Simulation summary

- Ba3MgNb2O9 [P-3m1], at 600 K: r2SCAN lattice thermal conductivity (κ_l) along [100] 2.9 W/mK, lattice thermal conductivity along the b axis 2.9 W/mK, κ_lat (c axis) 2.6 W/mK
- BaCu₂SiSe₃S [P1]: r2SCAN Kurtz–Perry effective second-harmonic generation coefficient d_KP 17.6 pm/V, largest nonlinear optical coefficient d with fundamental and second harmonic polarised in the same direction 34.1 pm/V, Miller's ratio 0.112 pm/V
- LiMnVF₆ [P321]: r2SCAN+U single-axis rms displacement u_rms (Li, 0 K) 0.087 angstrom, single-axis rms displacement u_rms (Mn, 0 K) 0.045 angstrom, single-axis rms displacement u_rms (V, 0 K) 0.040 angstrom, single-axis rms displacement u_rms (F, 0 K) 0.063 angstrom
- epsilon-FeO(OH) [Pmn21]: r2SCAN+U single-axis rms displacement u_rms (Fe, 298 K) 0.064 angstrom, single-axis rms displacement u_rms (O, 298 K) 0.072 angstrom, single-axis rms displacement u_rms (H, 298 K) 0.128 angstrom